Simulation summary

Calculations on the reaction O-H* + Ru(EtCp)2 → O-Ru(EtCp)* + EtCpH (Ru(EtCp)2 = bis(ethylcyclopentadienyl)ruthenium) at a full inhibitor layer of butanethiol (bound by BuSH + OH* → C4H9S* + H2O; 3.1 per nm²) on amorphous Ta2O5 with 4.7 OH per 100 Å² of surface (1.27 nm² cell) with HSE06-D3(BJ)//r²SCAN+rVV10 (remark: not checked against measurements; from a constrained structure, not a true saddle; one patch of a glass that a learned potential made; the slab has a lower form) yield a transition-state energy (relative to the separated reactants) of 0.72 eV, an activation barrier (from the adsorbed state) of 1.59 eV and a shift of the transition-state energy by the inhibitor (inhibited less uninhibited surface, each at its best site) of 0.62 eV.

Calculations on Si replacing Hf in the TaN(001)/m-HfO2(001)/TaN(001) MIM stack (2.5 Å from the electrode's outer plane at interface 1, at a site bonded to 1 N + 6 O, 7.5×10¹³ per cm²) with hybrid DFT (HSE06) (remark: one site in one model; includes a wider rearrangement of the stack; a hybrid's energy for a metal is a doubtful reference; not checked against measurements) yield a formation energy at the electrode's Fermi level (against Si and hcp Hf) of 3.51 eV.

With hybrid DFT (HSE06), we obtain for substitutional Sb on the W site in freestanding 2H-WSe2 monolayer (remark: such sites, shapes and spins missed their lab check) a net spin moment (charge -2) of 1 μB, a distance from the Sb atom to its nearest neighbour, Se (charge -2) of 2.68 Å and a Bader charge of the Sb atom (charge -2) of 1.19 e.

With r²SCAN on HSE06 geometries, we obtain for Sn on Si's site next to a vacancy of O in α-quartz SiO2 (space group P3221) (charge +1, spin 1/2, about C1 symmetry, nucleus: Si with 4 O at 1.60 to 1.62 Å, 3.31 Å from the atom with the most spin) (remark: this charge is never the stable one; the isotropic part lacks core polarization) an isotropic ²⁹Si hyperfine coupling a of -23.9 MHz and an axial ²⁹Si hyperfine coupling b (A∥ = a + 2b) of -2.07 MHz.

Calculations on the band of the symmetric Mo-O stretch of O bonded to Mo (one mode per cell) at the reacting site after the step Si-H* + MoO2Cl2 → Si-MoO2Cl* + HCl on H-terminated 4H-SiC(0001) (one H per surface Si atom) (1.0 nm² cell) with r²SCAN+rVV10 (remark: the product may have lower forms) yield a mean length of the stretching bonds of 1.680 Å and a Cartesian force constant between the bond's two atoms (along the bond) of 50.2 eV/Å².

Calculations on the gas-phase ion-pair formation e⁻ + ZnEt(NMe2) → Zn(NMe2)⁻ + C2H5⁺ + e⁻ with CCSD(T)//ωB97X-D3(BJ) (remark: not checked against measurements) yield a thermochemical threshold energy at 0 K of 9.78 eV.

With r²SCAN-D4/SMD//B3LYP-D4 with no outer waters, we obtain for [Hf(OH)6]²⁻ + H3PO4 ⇌ [Hf(HPO4)(OH)4(H2O)]²⁻ + H2O in water (ligand, in any protonation state: phosphate) (remark: not checked against measurements, and ωB97M-V/SMD's mean absolute error on binding constants is 8.1 log units) a log10 of the equilibrium constant at 25 °C of 23.0.

With RPBE//rev-vdW-DF2, we obtain for the reaction Ta(CH3O)2* → Ta(CH3O)* + CH3O* on Si-terminated TaSi2(10-12) (remark: this method puts whole depositions too far uphill) a reaction energy (each species adsorbed separately) of -0.15 eV.

With transition-state theory on optB88-vdW//r²SCAN+rVV10, we obtain for 1-hexene adsorbed on amorphous Si3N4, surface groups: 4.3 NH2/nm² + 4.3 NH/nm² (1.16 nm² cell) (remark: not checked against measurements; one patch of a glass that a learned potential made; the slab has a lower form) a Arrhenius activation energy of molecular desorption (250 °C) of 0.69 eV, a log10 of the rate constant of molecular desorption in s⁻¹ (150 °C) of 8.5, a log10 of the rate constant of molecular desorption in s⁻¹ (250 °C) of 10.1, a log10 of the rate constant of molecular desorption in s⁻¹ (350 °C) of 11.1 and a log10 of the rate constant of molecular desorption in s⁻¹ (450 °C) of 11.9.

With DD-RSH-CAM, we obtain for Ce at a substitutional site (Ce_C) in diamond (C) a distance from the Ce atom to its nearest neighbour, C (charge -1) of 2.00 Å and a displacement of the Ce atom from the lattice site (charge -1) of 0.06 Å.

Calculations on interstitial Hf in monoclinic HfO2 (space group P21/c) (net spin 1 μB at charge +1 and 0 μB at charge 0, in a metastable form at charge 0) with DFT (r2SCAN) (remark: such energies were too low in their lab check) yield a vertical photoionization energy (electron release from charge 0) of 1.45 eV.

With RPBE, we obtain for diffusion of the Sc self-interstitial along the coincidence interface of Al3Sc(111) with N-terminated TiN(111) (matched at 1:4 surface cells, rotated by 0°, TiN strained by -3.4% and -3.4%) (remark: the same calculation in r2SCAN missed its lab check; an idealized interface; the defect's lowest form includes an antisite, and might come apart) a segregation energy from the same defect in bulk Al3Sc (negative if bound) of -1.85 eV.

With HSE06 on r²SCAN geometries, we obtain for a Ga atom (neighbours O at 1.75, 1.77 and 1.79 Å; nearest metal Zn at 3.19 Å; 2.48 Å from the defect) at an O vacancy (charge +2; the missing O was bonded to 2 In and 1 Ga; nearest metals In at 2.4 Å, Ga at 2.5 Å, In at 2.6 Å, Ga at 3.2 Å and In at 3.4 Å) in InGaZnO4 in a low-density amorphous state at 5.24 g/cm³ (remark: such values missed their lab check; a learned potential made the glass) a quadrupole coupling C_Q of ⁷¹Ga of 64.6 MHz and a field-gradient asymmetry η of 0.33.

With r²SCAN+rVV10, we obtain for the reaction [C6H6N]* + HfCp(NMe2)3 → NMe2* + [C6H6N]Hf(C5H5)(NMe2)2 (HfCp(NMe2)3 = (cyclopentadienyl)tris(dimethylamido)hafnium) at a full inhibitor layer of aniline (bound by aniline → C6H6N* + ½ H2; 5.4 per nm²) on bare Cu(111) (1.48 nm² cell) (remark: not checked against measurements; a surface atom is drawn up, over an unknown barrier; an inhibitor lifts off the surface, over an unknown barrier; from a constrained structure, not a true saddle) a transition-state energy (relative to the separated reactants) of 2.48 eV and an activation barrier (from the adsorbed state) of 3.12 eV.

Calculations on the gas-phase reaction between SiH2I2 and SiCl2 yielding the insertion product SiHCl2SiHI2 with ωB97M-V//ωB97X-D3(BJ) yield a Eckart tunneling factor at the highest transition state (100 °C) of 1, a Eckart tunneling factor at the highest transition state (200 °C) of 1, a Eckart tunneling factor at the highest transition state (300 °C) of 1 and a Eckart tunneling factor at the highest transition state (400 °C) of 1.

With hybrid DFT (HSE06), we obtain for a vacancy of O in hexagonal La2O3 (space group P-3m1) (charge -2, spin 1, on the O site with 4 La at a mean 2.39 Å, about C3v symmetry, nucleus: O with 4 La at 2.35 to 2.48 Å, 7.78 Å from the atom with the most spin) an isotropic ¹⁷O hyperfine coupling a of 2.42 MHz, an axial ¹⁷O hyperfine coupling b (A∥ = a + 2b) of 0.17 MHz, a quadrupole coupling eQVzz/h of ¹⁷O of -0.54 MHz, a field-gradient asymmetry η of 0.00, a net spin on the atom (in its Voronoi cell) of -0.003 electrons and a net s spin on the atom (in its PAW sphere) of -0.001 electrons.

With ωB97M-V//ωB97X-D3(BJ), we obtain for the gas-phase dissociative ionization e⁻ + MoCpCl(CO) → MoCp(CO)⁺ + Cl + 2 e⁻ (remark: not checked against measurements) a thermochemical threshold energy at 0 K of 10.89 eV.

Calculations on an Al atom occupying a Ga lattice site (Al_Ga) in corundum-type Ga2O3 (neutral, 1e20 defects/cm³, averaged over directions) with PBEsol (partly with r²SCAN force constants) + T-matrix and Boltzmann transport (remark: the same calculation in r2SCAN missed its lab check) yield a reduction of the lattice thermal conductivity at 300 K of 2.8 % and an added thermal resistivity at 300 K of 1.9 m K/kW.

With LAK on r²SCAN geometries, we obtain for an O atom (bonded to 3 In and 1 Zn; 3.03 Å from the defect) at interstitial H (charge -1; as H on metal; nearest metals In at 1.9 Å, Zn at 1.9 Å, Zn at 3.0 Å, In at 3.1 Å and In at 3.3 Å) in a-In–Ga–Zn–O with cation ratio In:Ga:Zn = 5:1:6 (remark: such values missed their lab check; a learned potential made the glass; usually not the lowest form at this charge) a quadrupole coupling C_Q of ¹⁷O of -3.60 MHz.

Calculations on cubic Al (space group Fm-3m, No. 225) (in tension along [221], other stresses relaxed) with DFT (r2SCAN) yield a volume change (at 15% tensile strain) of 6.0 %.

With binary-encounter-Bethe (BEB) theory on Hartree-Fock orbitals with an ωB97M-V threshold, we obtain for gaseous Mo(NtBu)Cl (name: (tert-butylimido)chloromolybdenum) (remark: not checked against measurements; Hartree-Fock's electronic state may differ from DFT's) a peak total electron-impact ionization cross section of 19.7 Å² and an electron energy at the peak of the ionization cross section of 74 eV.

Calculations on α-ThSi2-type CaSi2 (r2SCAN structure) with r²SCAN + Boltzmann transport with a constant mean free path (remark: not checked against measurements) yield a transverse orbital magnetoresistance Δρ/ρ (averaged over three axes, with field times mean free path at 100 T nm) of 2.3 %, a transverse orbital magnetoresistance Δρ/ρ (averaged over three axes, with field times mean free path at 1000 T nm) of 47 %, a longitudinal orbital magnetoresistance Δρ/ρ (averaged over three axes, with field times mean free path at 100 T nm) of 0.89 % and a longitudinal orbital magnetoresistance Δρ/ρ (averaged over three axes, with field times mean free path at 1000 T nm) of 17 %.

With DFT (r2SCAN), we obtain for Si (Fd-3m) with Sn on 1.85% of the Si sites (9.2×10²⁰ cm⁻³) (periodic array of neutral dopants, at the undoped r2SCAN lattice, no spin-orbit coupling) (remark: the same calculation in HSE06 missed its lab check) a calculated change in the band gap on doping (between the host-like band edges) of -0.059 eV.

With r²SCAN+rVV10, we obtain for w-AlN:Gd with Gd at 16.7% of cation sites ((0001) film at -1% biaxial strain, one quasi-random Al40Gd8N48 cell) (remark: not checked against measurements) a static permittivity perpendicular to c (at fixed strain) of 9.30 and a static permittivity along c (at fixed strain) of 11.17.

With rev-vdW-DF2, we obtain for 1L-Bi2Se3 on polar 1L α-In2Se3 (1×1 on 1×1 cells, the polar layer strained to fit, the polar layer's dipole towards Bi2Se3, which lies on its fourfold side) (remark: not checked against measurements) an interlayer binding energy of 17.85 meV/Å² and an interlayer spacing between the facing atomic planes of 2.790 Å.

With rev-vdW-DF2, we obtain for Mo(110) with one top-layer Mo atom replaced by Zr a height of Zr above the clean surface's top atoms of 0.34 Å, a displacement of Zr from the lattice site of 0.34 Å, a distance from Zr to the nearest Mo of 2.83 Å, a Bader charge of Zr of 0.95 e and a largest displacement of a host atom of 0.09 Å.

With PBEsol ΔSCF on r²SCAN geometries, we obtain for a H interstitial neighboring a Si atom occupying a Ge lattice site (H_i–Si_Ge) in argutite (GeO2) (charge +1, atom: Si with 6 O at 1.71 to 2.04 Å, part of the defect) (remark: such values missed their lab check; the frozen core may make Si's shifts 10 to 20% too large) a core-level Si 2p binding-energy shift (relative to Si on Ge's site at charge 0) of 0.40 eV.

With PBE0-D3(BJ)/SMD//B3LYP-D4, we obtain for the aqueous oxidation of the Si-Si bond of Si(SiH3)F2-SiH3 (a cluster model of silicon) by Br2 (3 further explicit waters, etchant at 1 mol/L, one-step oxidation) (remark: this method missed its lab check; the change with temperature is unreliable) a log10 of the Eyring rate per bond in s⁻¹ (80 °C, 1 mol/L of etchant) of 0.5.

With transition-state theory on optB88-vdW//r²SCAN+rVV10, we obtain for the reaction O-H* + Hf(NO3)4 → O-Hf(NO3)3* + HNO3 on TiN(111) with θ(O) = 1 at the next N sites and θ(H) = 1/3 on top of the O (0.93 nm² cell, gas at 10 Pa) (remark: r2SCAN+rVV10 missed its lab check on sticking probabilities; a lower path may exist) a log10 of the reverse rate constant in s⁻¹ (250 °C) of 11.2 and a log10 of the reaction probability per collision (250 °C) of -0.9.

Calculations on a Ga atom (bonded to 5 O and 1 H; to 5 O without the defect; 1.76 Å from the defect) at interstitial H (charge -1; as H on metal; nearest metals Zn at 1.7 Å, Ga at 1.8 Å, In at 2.6 Å, Ga at 3.2 Å and Zn at 3.2 Å) in a-In–Ga–Zn–O with cation ratio In:Ga:Zn = 3:1:2 with LAK on r²SCAN geometries (remark: such values missed their lab check; a learned potential made the glass; usually not the lowest form at this charge) yield a quadrupole coupling C_Q of ⁷¹Ga of -11.2 MHz.

With transition-state theory on r²SCAN-D4//PBE0-D3(BJ), we obtain for the gas-phase reaction SiMe3(nBu) → SiHMe3 + C4H8 (C4H8: 1-butene) (remark: not checked against measurements) a log10 of the high-pressure rate constant in s⁻¹ (200 °C) of -24.5, a log10 of the high-pressure rate constant in s⁻¹ (300 °C) of -17.8 and a log10 of the high-pressure rate constant in s⁻¹ (400 °C) of -13.1.

Calculations on a Zn atom (neighbours O at 1.94, 1.99, 2.01 and 2.09 Å; H at 2.18 Å; nearest metal Zn at 2.69 Å; 2.18 Å from the defect) at interstitial H (charge 0; as H on metal; nearest metals Zn at 1.9 Å, Zn at 2.2 Å, Zn at 2.7 Å, Zn at 2.7 Å and Zn at 2.9 Å) in amorphous In-Zn mixed oxide with a molar In-to-Zn ratio of 1:3 with LAK on r²SCAN geometries (remark: a learned potential made the glass; this form is never the stable one in HSE06) yield a net s spin on the atom (in its PAW sphere) of -0.006 electrons, a net p spin on the atom (in its PAW sphere) of -0.005 electrons and a net d spin on the atom (in its PAW sphere) of 0.013 electrons.